DFT results

According to HSE06 hybrid DFT, a substitutional niobium impurity at the hafnium site (NbHf) in baddeleyite-type HfO$_2$ (in its lowest form at each charge) (remark: not checked against measurements) has a relaxation volume (charge +1, Fermi level at the valence band top) of -3.8 Å³, a relaxation volume (charge +1, Fermi level at the conduction band bottom) of -3.7 Å³, a slope of the formation energy with tensile biaxial strain in the (001) plane (charge +1, Fermi level at the valence band top) of 105 meV/% and a slope of the formation energy with tensile strain under uniaxial stress along [100] (charge +1, Fermi level at the valence band top) of 61 meV/%.
At the r2SCAN+rVV10 level, the band of the bend of OH bonded to Hf and Si (the lower in wavenumber of 2 such; one mode per cell) at the reacting site after the step (O)2HfCl2* + H2O → (O)2HfCl(OH)* + HCl (earlier: HfCl4 binds at O-H and loses Cl as HCl, then the grafted group loses Cl as HCl to another O-H) on a-SiO$_2$ with 4.1 surface OH sites per nm² (1.5 nm² cell) (remark: such values missed their lab check in r2SCAN+rVV10; one small patch, and a learned potential made the glass; the product may have lower forms; less sure, as it couples to atoms that were held) shows a harmonic wavenumber of 511 cm-1 and a harmonic wavenumber with D in place of H of 386 cm-1.